First-principles data

When MoRu$_{3}$ (space group Pmm2, No. 25) is calculated with r2SCAN, the computed energy gap is 0.00 eV.